| compound | symmetry | case | theory | result |
|---|---|---|---|---|
| SrCa5O6 | C2/m | at 600 K | r2SCAN | lattice thermal conductivity (a) 4.5 W/(m K); lattice thermal conductivity (b) 4.1 W/(m K); lattice thermal conductivity (c) 4.6 W/(m K) |
| Ba2SnSb2 | Cmc21 | at 300 K | r²SCAN+rVV10 | lattice thermal conductivity 1.1 W/(m K); isotopically pure lattice thermal conductivity 1.1 W/(m K); lattice thermal conductivity in 100 nm grains 0.86 W/(m K); lattice thermal diffusivity 1.1 mm²/s; isochoric heat capacity 1.07 MJ/(m³ K); heat capacity weighted anharmonic linewidth percent of frequency 2.1 |